Computed values

Formula  System  Theory  Remark  Shortest bond length Hf-N [Å]  Longest bond length Hf-N [Å]  Bond length Hf-S [Å]  Shortest bond length Hf-O (to the surface) [Å]  Longest bond length Hf-O (to the surface) [Å]  Height above the adsorbate-free surface's top heavy atom [Å]
α-cristobalite SiO2(101) slab with single (Q3) silanols at a coverage of 4.9 nm⁻²  Hf atom (in C8H21HfN2S; bonded to 2 N and S, and to 2 O of the surface) of the adsorbed product of the step O-Hf(NEt2)3* + H2S → O-Hf(NEt2)2(SH)* + HNEt2 (earlier: Hf(NEt2)4 binds at O-H and loses NEt2 as HNEt2), coverage 0.61 per nm²  r²SCAN+rVV10  the product may have lower forms  2.01  2.03  2.51  1.98  2.47  1.4